DFT results

| formula | symmetry | theory | magnetic moment [μB/atom] |
|---|---|---|---|
| In2WN2 | P-6, No. 174 | r2SCAN | 0.0 |
| In4WO5 | P21/c | r2SCAN+rVV10 | 0.0 |
| YMn2SnSi | I4mm, No. 107 | r2SCAN | 0.0 |
| SrI2 | Pnnm, No. 58 | r2SCAN | 0.0 |